Computed values

crystal, symmetry, system, theory, remark, E_surf [J/m2]
(100)-oriented Nb2AsP surface, Imm2, 6.8 Å thick layer, revPBE, doubtful: it includes the strain energy of another functional's geometry, 2.14
(110)-oriented HfW surface, Pm-3m, 14.0 Å thick layer, PBE, doubtful: it includes the strain energy of another functional's geometry, 2.14
(010)-oriented HfZrTiN3 surface, Imm2, 8.9 Å thick layer, PBE, doubtful: it includes the strain energy of another functional's geometry, 1.42
(11-20)-oriented NaBiS2 surface, R-3m, 8.1 Å thick layer, revTPSS, doubtful: it includes the strain energy of another functional's geometry, 0.40